formula; space group; system; functional; remark; result
HfNb₂O₇; C2/c; -; r²SCAN+rVV10; -; "crystallographic density Dx 6.52 g/cm³; E_compound − E_competing phases 16 meV per atom; atomization energy per atom 7.21 eV/atom"
InTiN₂; P4/nmm; -; DFT-r2SCAN; -; total magnetic moment per atom 0.00 Bohr magnetons per atom
ZnFeO₂; Pca2₁; -; r²SCAN+U; -; total magnetic moment per atom 0.00 Bohr magnetons per atom
Rh₂SbTe₆; R3̄; -; r²SCAN+rVV10; -; cell volume per atom 26.3 Å³/atom
LiPb₄MnTa₅S₁₁; R3m; -; r²SCAN+rVV10; the magnetic order is undecided; "maximum local moment m_max 3.84 μB; saturation magnetization 0.00 T; Fermi-level spin polarization magnitude 0.00 %"
lithium thiogallate; I4̄2d; (110)-oriented surface; DFT-r2SCAN; -; specific surface energy 0.58 J/m²
MnFeIn2O6; Pc; -; DFT-r2SCAN; -; cell volume per atom 11.3 Å³/atom
Fe₃InO₆; Ia3̄; -; r²SCAN+U; -; "crystallographic density Dx 5.66 g/cm³; E_compound − E_competing phases 55 meV per atom"